r²SCAN molecular dynamics gives the recoil ejection of SiF3 from the surface of H-passivated Si(100)-2×1 (one H on every dimer atom) after an uptake of 5.1 HF/nm² (single 5.412 eV recoil event, entire SiF₃ fragment knocked perpendicularly away from the surface, initially held by 1 Si–Si bond with its Si atom 1.48 Å lower than the highest atom, lateral cell area 1.18 nm², 0 K) a surface-normal KE of SiF₃ at 14.8 fs of 4.86 eV, a surface-normal KE of SiF₃ at 31.3 fs of 3.85 eV, a surface-normal KE of SiF₃ at 49.3 fs of 2.81 eV, a surface-normal KE of SiF₃ at 71.8 fs of 1.75 eV, a surface-normal KE of SiF₃ at 100.3 fs of 0.81 eV and a surface-normal KE of SiF₃ at 164.8 fs of 0.07 eV.